First-principles data

* (0001) LaF3 surface, top La atom (originally bonded to 9 F) carrying 1 C2H5 (the surface has 1 F fewer), lateral cell area of 1.33 nm²: r2SCAN+rVV10 Bader charge of the La atom 2.35 e, overall QTAIM (Bader) charge of the ligands -0.61 e, Δz of the La atom (positive outward) 0.01 angstrom, shortest La-surface bond distance, d_min 2.38 angstrom, number of remaining La–surface bonds 8
* La on Ti's site in a stack of orthorhombic Hf0.5Zr0.5O2 between TiN(111) electrodes with 5.6 more O per nm², in the electrode's outer plane at interface 1, at a site bonded to 3 N + 3 O, 6.3×10¹³ per cm²: PBEsol (remark: one site in one model) Bader charge of the La atom 1.36 e